Simulation summary

crystal, space group, system, method, remark, relative energy vs. P222 ordering [meV/atom]
CuAgZnBr4, P1, P1 order with 50% unlike pairs, DFT-HSE06, doubtful: it includes the strain energy of another functional's geometry, 32.19